First-principles data

According to GFN1-xTB (tight binding), zinc-blende AlAs (space group F-43m) (-1.5% uniaxial strain along [111]) has a lowest optical phonon at the zone centre (negative if imaginary) of 340.6 cm⁻¹. According to DFT (PBE), HfSiC₂ (space group R3m, rhombohedral) (uniaxial strain ε = +1.5% along [1-100]) has a lowest optical phonon at the zone centre (negative if imaginary) of 131.4 cm⁻¹, a mean electronic relative permittivity of 11.75 and a long-wavelength refractive index (mean over directions) of 3.428.